At the HSE06 on r2SCAN+rVV10 geometries level, layered hexagonal phase of GaN containing magnesium at 25% and titanium at 25% of the cation sites, constrained to stay flat (stress-free, Ga$_{24}$Mg$_{12}$Ti$_{12}$N$_{48}$ SQS supercell, one configuration) (remark: this method missed its lab check) shows a calculated band gap E$_{g}$ (counting any defect levels) of 2.05 eV. According to DFT (r2SCAN), an In atom (bonded to 5 O; 2.98 Å from the defect) at interstitial H (charge -1; as a hydroxyl; nearest metals In at 2.6 Å, In at 2.7 Å, Ga at 2.8 Å, In at 2.8 Å and In at 3.0 Å) in amorphous InGaZnO4 (cooled at 270 K/ps) (remark: not checked against measurements; a learned potential made the glass; metals trap two of the electrons, and in HSE06 such forms are almost never as stable as charge +1; includes a lasting rearrangement of the glass; without the cell's charged background, about 0.2 eV higher per unit of positive charge; with the core hole its sign may differ) has an initial-state contribution to the In 1s binding energy shift from the average over In atoms in the defect-free film of 0.43 eV and an In 1s BE shift (initial state only, same atom, defective minus pristine) of 0.15 eV. At the rev-vdW-DF2 level, a single Pd adatom on monolayer h-BN (unreacted with the surface) (remark: the same calculation in r2SCAN+rVV10 missed its lab check) shows an adatom adsorption energy vs. free atom, sign chosen so that positive means bound of 1.13 eV. According to r2SCAN+rVV10, wurtzite ZnO with Li on 16.7% of the cation sites and Y on 16.7% of the cation sites (stress-free, one quasi-random Zn32Li8Y8O48 cell) has an effective CN of Zn of 3.9, an average first-shell bond length of Zn of 1.973 Å, an effective CN of Li of 3.8, an average first-shell bond length of Li of 1.979 Å, an effective CN of Y of 4.4 and an average first-shell bond length of Y of 2.176 Å. According to rev-vdW-DF2, an ordered monolayer of the phosphonic acid C12H27O3P (R-PO(OH)2 → RPO3H* + ½ H2, R = dodecyl) on bare TiN(100) (3.2 molecules per nm², 2 per cell) (remark: this kind of calculation missed its lab check; such tilts were far too large) has an average chain tilt angle with respect to the surface normal of 56 degrees. At the r2SCAN-D4//ωB97X-D3(BJ) level, the removal of NH$_{2}$ from gaseous MoF$_{3}$(NH$_{2}$) to leave MoF$_{3}$ (remark: not checked against measurements) shows a BDE at 0 K of 2.94 eV. According to DFT (PBEsol), the H_O substitution in the TiN(001)/amorphous HfO$_{2}$/TiN(001) sandwich containing 5.2 extra O per nm² (2.6 Å from the outermost atomic plane of the electrode at interface 1, coordinated by 1 Hf and 1 Ti, 8.6×10¹³ cm⁻²) (remark: one site in one model; the defect moves or rebonds away from this site; its own relaxation would lower it; not checked against measurements) has a defect formation energy, E$_{F}$ set by the metal electrode, μ from the total energies of the H$_{2}$ and O$_{2}$ molecules of 2.56 eV. At the DD-r2SCAN level, P on O's site in bixbyite In2O3 [Ia-3] (net spin 1 μB at charge +4 and 0 μB at charge +3) (remark: it has rearranged away from the named sites; one charge is never the lowest (negative U); one vibration describes it poorly; from an extrapolated curve; such barriers missed their lab check, and real ones can be far lower) shows a classical barrier to electron trapping by the defect in charge state +4, from configuration-coordinate curves of 0.44 eV. At the B2GP-PLYP-D3(BJ)//ωB97X-D3(BJ) level, the unimolecular decomposition of TiClBr$_{2}$(g) to TiClBr(g) and Br(g) (remark: not checked against measurements) shows a BDE at 0 K of 3.82 eV. At the r2SCAN+rVV10 level, the band of the C-H stretch of CH3 bonded to N (the 2nd highest in wavenumber of 3 such; one mode per cell) at the reacting site after the step N-H* + HfCp(NMe2)3 → N-Hf(C5H5)(NMe2)2* + HNMe2 on β-Si3N4(0001) with 6.0 NH2 and 6.0 NH per nm² (1.5 nm² cell) (remark: such values missed their lab check in r2SCAN+rVV10; the product may have lower forms) shows an ω$_{harm}$ of 3091 cm-1, a ν$_{anh}$ (Morse estimate) of 2951 cm-1 and an ω$_{harm}$ (D in place of H) of 2284 cm-1. According to rev-vdW-DF2//r2SCAN+rVV10, the reaction H2(g) → H* + H* (dissociative adsorption; H goes to the N rest atom and H to the Ga adatom) at an adatom and the nearest rest atom (bare Ga and bare N) on clean GaN(000-1)-2×2 with Ga adatoms (1.05 nm² cell) (remark: not checked against measurements) has a reactant adsorption energy (negative if bound) of -0.09 eV and an energy change on going from the separated reactants to the product of -2.61 eV. According to DFT (r2SCAN), a Ga atom (bonded to 4 O; 2.14 Å from the defect) at an O vacancy (charge 0; the missing O was bonded to 2 Ga and 1 Zn; nearest metals Ga at 1.4 Å, Zn at 1.8 Å, Ga at 2.1 Å, Ga at 3.3 Å and Zn at 3.3 Å) in amorphous Ga-Zn oxide (Ga:Zn = 1:1) (remark: not checked against measurements; a learned potential made the glass; with the core hole its sign may differ) has an initial-state contribution to the Ga 1s binding energy shift from the average over Ga atoms in the defect-free film of -0.48 eV and a Ga 1s BE shift (initial state only, same atom, defective minus pristine) of -0.27 eV.